[r²SCAN+rVV10] LaAuSnTe3 (P21/m): electron effective mass m_e* along the b direction = 0.24 m0, electron mass 7° off the a-axis = 0.26 m0, electron mass 7° off the ab-plane normal = 0.59 m0
[r²SCAN+U] RbVOF3 (No. 55): electron effective mass along c = 3.1 m0
[r²SCAN+rVV10] CsLi2SbI6 (No. 148): in-plane (ab) electron effective mass = 2.6 m0, electron effective mass along c = 2.6 m0
[r²SCAN] NaBe2F5 (C2): electron mass 2° off the a-axis = 0.66 m0, electron mass 2° off the ab-plane normal = 0.68 m0, electron effective mass m_e* along the b direction = 0.69 m0
[r²SCAN+rVV10] C12H8AgN3O3S (No. 2): electron mass 6° off the a-axis = 3.9 m0, electron effective mass at 22° from [111] = 11 m0
[r²SCAN] FeAsP (No. 10): conduction-band effective mass 8° off the bc-plane normal = 0.93 m0, electron effective mass m_e* along the b direction = 1.1 m0, m_e* at 8° from c = 2.9 m0
[r²SCAN+rVV10] CaB5O8(OH)·H2O (No. 14): m_e* at 2° from c = 0.64 m0, conduction-band effective mass 2° off the bc-plane normal = 0.72 m0, electron effective mass m_e* along the b direction = 0.90 m0
[r²SCAN+rVV10] C9H9NO3 (No. 2): electron effective mass at 11° from [011] = 1.7 m0, electron effective mass at 6° from [11−1] = 6.2 m0, conduction-band effective mass 19° off the bc-plane normal = 13 m0
[r²SCAN] Gd3Y13O24 (No. 5): electron mass 9° off the a-axis = 0.62 m0, electron mass 9° off the ab-plane normal = 0.63 m0, electron effective mass m_e* along the b direction = 0.64 m0
[r²SCAN+rVV10] CsThS3 (No. 12): electron effective mass m_e* along the b direction = 0.86 m0, electron mass 16° off the ab-plane normal = 1.5 m0, electron mass 16° off the a-axis = 3.1 m0
[r²SCAN+rVV10] C16H16N2O4Zn (No. 13): conduction-band effective mass 27° off the bc-plane normal = 2.8 m0, electron effective mass m_e* along the b direction = 5.0 m0, electron effective mass at 6° from [10−1] = 30 m0
[r²SCAN+rVV10] Ge2IF3 (No. 20): electron effective mass along c = 0.59 m0, effective mass of electrons along the crystallographic a axis = 0.70 m0, electron effective mass m_e* along the b direction = 4.6 m0
[r²SCAN] MgSc2SnO6 (No. 146): in-plane (ab) electron effective mass = 0.63 m0, electron effective mass along c = 0.57 m0
[r²SCAN+rVV10] Cs3AgO2 (No. 58): electron effective mass along c = 0.65 m0, effective mass of electrons along the crystallographic a axis = 0.84 m0, electron effective mass m_e* along the b direction = 3.6 m0
[r²SCAN] Cs2AgPu3O12 (No. 166): in-plane (ab) electron effective mass = 1.4 m0
[r²SCAN+rVV10] C14H12ClN3OS (No. 2): electron effective mass at 5° from [110] = 1.7 m0, electron mass 5° off the ab-plane normal = 3.0 m0, electron effective mass at 7° from [1−10] = 19 m0